Simulation summary

Within r2SCAN, In replacing Zn (In_Zn) in Zn₂Sn₂PSb₃ (C2) (1 in every 8 substituted) is found to have a lattice constant a of 13.78 Å, a lattice constant b of 6.215 Å, a lattice constant c of 6.198 Å, a mean distance from the doped site to its 4 nearest neighbours of 2.765 Å and a change in volume per atom of 2.439 %.